Calculated properties

Task: estimate the DFT-r2SCAN result for K2Ag4Se3 in C2/m.
Answer: hydrostatic pressure coefficient of the energy gap -0.1 meV/GPa, calculated dE_g/d ln V 0.00 eV, calculated volume deformation potential of the minimum direct band gap 0.00 eV and bulk modulus B 32.3 GPa

Task: estimate the DFT-HSE06 result for Ni2HfSnO6 in R3.
Answer: calculated E_gap 4.54 eV

Q: What does DFT-HSE06 give for RbFeOsO6 in P312?
A: The magnitude of the largest Fe magnetic moment within atomic spheres is 3.98 μB.

Task: estimate the r²SCAN+rVV10 result for Fr2KTlBr6 in Fm-3m.
Answer: maximum bromine nuclear quadrupole resonance (NQR) frequency 99.5 MHz

Q: What does DFT-r2SCAN give for PrCuSb2 in P4/nmm?
A: The ε″ (interband, 3 eV) is 17 and the ε″ (interband, 5 eV) is 8.2.

Q: What does r²SCAN+U give for Cu2CoCrO4 in P-3m1?
A: The me* is 1.40 m_0.

Task: estimate the DFT-r2SCAN result for TiVPd in P4/nmm.
Answer: absorption cross section per unit volume of a small sphere in water from 400 to 700 nm 11 μm²/μm³ and absorption cross section per unit volume of a small sphere in water from 700 to 1350 nm 4.2 μm²/μm³

Q: What does DFT-r2SCAN give for Sc2NiIrIn4 in Amm2 (remark: metallic, and in good metals electrons carry most of the heat)?
A: The Pugh ratio (K/G) is 3.10, the longitudinal acoustic velocity is 4.21 km s⁻¹, the shear-wave speed cs is 2.00 km s⁻¹, the average acoustic velocity is 2.25 km s⁻¹, the characteristic Debye temperature Θ is 248 K and the minimum lattice contribution to the thermal conductivity is 0.63 W/(m K).

Task: estimate the r²SCAN+U result for Ba2CePuO6 in P21/c.
Answer: net magnetic moment μ 0.40 μ_B/atom

Task: estimate the r²SCAN shifted to the HSE06 gap result for K4NaCu3F12 in Im-3m.
Answer: ideal PCE at 0.5 μm absorber thickness (direct transitions only) 33.5 %

Q: What does DFT-r2SCAN give for Mn2Pd8Al in C2/m?
A: The net magnetic moment μ is 0.00 μ_B/atom.

Task: estimate the DFT-r2SCAN result for BaSr3Pd2O4F4 in P4mm.
Answer: Ba 5d partial density of states at the Fermi level per eV per Ba atom 0.012, Sr 4d partial density of states at the Fermi level per eV per Sr atom 0.025, Pd 4d partial density of states at the Fermi level per eV per Pd atom 0.80, O 2p partial density of states at the Fermi level per eV per O atom 0.33 and F 2p partial density of states at the Fermi level per eV per F atom 0.003

Task: estimate the DFT-r2SCAN result for Sc8PtCu2 in C2/m.
Answer: bulk modulus B0 79 GPa

Task: estimate the DFT-r2SCAN result for YMnSi2 in Cmcm.
Answer: stiffness matrix element C44 91.1 GPa, stiffness matrix element C55 101 GPa and stiffness matrix element C66 90.4 GPa

Task: estimate the r²SCAN+U result for ScVO3 in R-3.
Answer: volume per atom 10.9 Å³/atom

Q: What does DFT-r2SCAN give for TlAgSeO4 in I-4?
A: The calculated E_gap is 2.99 eV.